{"formula": "Sc3MnGa3Ge2", "sg": "P-62m", "xc": "r²SCAN", "⟨q_Bader⟩(Sc) [e]": 1.49, "⟨q_Bader⟩(Mn) [e]": -0.30, "⟨q_Bader⟩(Ga) [e]": -0.39, "⟨q_Bader⟩(Ge) [e]": -1.50}
{"formula": "C12H6F2N2O4Zn", "sg": "Fdd2", "xc": "r²SCAN+rVV10", "⟨q_Bader⟩(Zn) [e]": 1.34, "⟨q_Bader⟩(C) [e]": 0.56, "⟨q_Bader⟩(O) [e]": -1.25, "⟨q_Bader⟩(N) [e]": -1.34, "⟨q_Bader⟩(H) [e]": 0.16, "⟨q_Bader⟩(F) [e]": -0.69}